According to DFT (PBEsol), monoclinic ordered MnS<sub>0.75</sub>Te<sub>0.25</sub> [Cm] (remark: not the ground state) has a formation energy of -0.20 eV/atom. According to hybrid DFT (HSE06), orthorhombic intermetallic Gd<sub>3</sub>Pd<sub>5</sub>RhIn<sub>3</sub> [Imm2] has a formation energy of -0.90 eV/atom. According to DFT (r2SCAN), monoclinic Sn<sub>6</sub>Se<sub>2</sub>Te<sub>3</sub>S [C2] has a formation energy of -0.32 eV/atom. According to DFT (LDA), cubic intermetallic TaAlCo<sub>4</sub> [F-43m] (remark: doubtful: it includes the strain energy of another functional's geometry) has a formation energy of -0.33 eV/atom. At the PET-OMat-S (machine-learned potential) level, ScZrRuIr [F-43m] shows a formation energy of -0.84 eV/atom. At the PET-OMat-S (machine-learned potential) level, Mg4AuTl [I422] shows a formation energy of -0.15 eV/atom. According to hybrid DFT (HSE06), orthorhombic intermetallic Ag<sub>2</sub>CuSn [Amm2] (remark: doubtful: it includes the strain energy of another functional's geometry) has a formation energy of 0.15 eV/atom. At the hybrid DFT (HSE06) level, cubic calcium scandium oxide (Ca<sub>2</sub>Sc<sub>6</sub>O) [Fm-3m] shows a formation energy of -0.36 eV/atom. According to DFT (r2SCAN), hexagonal intermetallic MgAu<sub>6</sub>In [P-6m2] has a formation energy of -0.26 eV/atom. According to hybrid DFT (HSE06), rhombohedral intermetallic BaPdAgGa [R3m] has a formation energy of -0.54 eV/atom. According to SCAN, BaBiBS4 [C2/m] (remark: doubtful: it includes the strain energy of another functional's geometry) has a formation energy of -1.09 eV/atom. At the PBEsol+D3(BJ) level, monoclinic magnesium zinc mercury oxide (Mg<sub>4</sub>ZnHgO<sub>6</sub>) [C2/m] shows a formation energy of -2.16 eV/atom. At the DFT (LDA) level, cubic RuBa<sub>2</sub>BO<sub>6</sub> [Fm-3m] (remark: not the ground state; doubtful: it includes the strain energy of another functional's geometry) shows a formation energy of -1.95 eV/atom. According to SevenNet-l3i5 (machine-learned potential), cubic intermetallic VFeCoSn [F-43m] has a formation energy of -0.06 eV/atom. According to DFT (PBEsol), trigonal barium ruthenium oxide (BaRu<sub>2</sub>O<sub>6</sub>) [P-31m] has a formation energy of -1.57 eV/atom. According to optB86b-vdW, monoclinic intermetallic Fe<sub>5</sub>Rh [C2/m] (remark: doubtful: it includes the strain energy of another functional's geometry) has a formation energy of 0.01 eV/atom.